compound; space group; case; functional; workfunction [eV]
Fe4Co; #69; (010) facet, 7.9 Å thick film; PBEsol; 4.98
Mg3RuRh2Sn3; #189; (10-10) facet, 6.5 Å thick film; r2SCAN; 4.22